Calculated properties

cubic Nb<sub>6</sub>BiSb (#200) by DFT-PBEsol => average DOS within approximately ±0.4 eV of the Fermi level 0.570 states/eV per atom
monoclinic YB<sub>2</sub>C<sub>2</sub> (#12), O<sub>B</sub> defect, 1/12 substitution by DFT-PBE => average DOS within approximately ±0.4 eV of the Fermi level 0.136 states/eV per atom
Fe2Co21B6 (Fm-3m), neutral B interstitial, 29-atom cell by DFT-r2SCAN => average DOS within approximately ±0.4 eV of the Fermi level 0.838 states/eV per atom, spin polarization around the Fermi energy -54.63 %, net spin magnetisation per cell 33.88 μ_B, highest spin moment of any atom 3.146 μ_B
Td-tungsten(IV) telluride by DFT-PBE => average DOS within approximately ±0.4 eV of the Fermi level 0.290 states/eV per atom
C15 ZrFe<sub>2</sub> (#227) by DFT-PBEsol => average DOS within approximately ±0.4 eV of the Fermi level 0.950 states/eV per atom, spin polarization around the Fermi energy -13.14 %, highest spin moment of any atom 1.745 μ_B [observed: ordered moment = 1.56 μB (MgCu2 type, for Fe)]
monoclinic VNbC<sub>2</sub> (#12) by DFT-PBE => average DOS within approximately ±0.4 eV of the Fermi level 0.480 states/eV per atom
diamond-cubic germanium (#227), Sb<sub>Ge</sub> defect, 1/32 substitution by GFN1-xTB (tight binding) => average DOS within approximately ±0.4 eV of the Fermi level 0.127 states/eV per atom
Ga2NP (R3m) by WC (remark: doubtful) => average DOS within approximately ±0.4 eV of the Fermi level 0.065 states/eV per atom
alpha-ThSi2-type lanthanum disilicide by DFT-r2SCAN => average DOS within approximately ±0.4 eV of the Fermi level 0.434 states/eV per atom
orthorhombic Co<sub>3</sub>NiSi<sub>8</sub> (#65), Fe<sub>Co</sub> defect (site 1 of 2), 1/6 substitution by DFT-PBEsol => average DOS within approximately ±0.4 eV of the Fermi level 0.325 states/eV per atom
monoclinic TiTaSi<sub>4</sub> (#5), Sc<sub>Ti</sub> defect, 1/5 substitution by DFT-PBE => average DOS within approximately ±0.4 eV of the Fermi level 0.385 states/eV per atom
monoclinic CsBaSb<sub>4</sub> (#6), B<sub>i</sub>[0] defect, 36 atoms per supercell by DFT (LDA) => average DOS within approximately ±0.4 eV of the Fermi level 0.342 states/eV per atom
β-lithium aluminide (#227) by DFT (LDA) (remark: doubtful) => average DOS within approximately ±0.4 eV of the Fermi level 0.169 states/eV per atom
tetragonal Re<sub>2</sub>Al (#139), V<sub>Re</sub>[0] defect, 27 atoms per supercell by DFT-PBEsol => average DOS within approximately ±0.4 eV of the Fermi level 0.478 states/eV per atom
rhombohedral Nb<sub>2</sub>WV<sub>3</sub>C<sub>3</sub> (#146) by DFT-r2SCAN (remark: doubtful: the average over energy may be far from the value at the Fermi level itself, and can even change the other way) => average DOS within approximately ±0.4 eV of the Fermi level 0.471 states/eV per atom
monoclinic Ti<sub>4</sub>Pt<sub>3</sub>NiSi<sub>8</sub> (#6), V<sub>Ti</sub>[0] defect (next to 2 Pt and 6 Si), 32 atoms per supercell by DFT-PBE => average DOS within approximately ±0.4 eV of the Fermi level 0.585 states/eV per atom
NbMoS4 (P-6m2), under +3% of biaxial strain in the (0001) plane by optB88-vdW => average DOS within approximately ±0.4 eV of the Fermi level 0.379 states/eV per atom
hexagonal Mg<sub>3</sub>Sn (#194), Mg<sub>i</sub>[0] defect, 24 atoms per supercell by rSCAN => average DOS within approximately ±0.4 eV of the Fermi level 0.337 states/eV per atom
anti-CdI2-type dititanium monoxide by LAK => average DOS within approximately ±0.4 eV of the Fermi level 0.344 states/eV per atom
hexagonal NaCuAs (#194) by DFT-PBEsol (remark: doubtful) => average DOS within approximately ±0.4 eV of the Fermi level 0.501 states/eV per atom
tetragonal BaSrLa<sub>2</sub>Cu<sub>2</sub>B<sub>2</sub>O<sub>10</sub> (#75) by DFT-PBEsol => average DOS within approximately ±0.4 eV of the Fermi level 0.100 states/eV per atom, E<sub>mix</sub> (ref. BaLaCuBO<sub>5</sub> and SrLaCuBO<sub>5</sub>, both P4bm) 0.808 meV atom⁻¹
PbGeCSi (R3m), neutral Si vacancy, 28-atom cell by DFT-PBE => average DOS within approximately ±0.4 eV of the Fermi level 0.294 states/eV per atom
trigonal LiTi<sub>3</sub>S<sub>6</sub> (#164), Sn<sub>Ti</sub> defect (site 2 of 2), 1/9 substitution by GFN1-xTB (tight binding) (remark: doubtful: it relaxed to a cell whose proportions differ from the given one's by over 8%) => average DOS within approximately ±0.4 eV of the Fermi level 0.733 states/eV per atom
rhombohedral V<sub>2</sub>CSi (#166), N<sub>C</sub> defect, 14.3% N-doped by DFT-PBEsol => average DOS within approximately ±0.4 eV of the Fermi level 0.895 states/eV per atom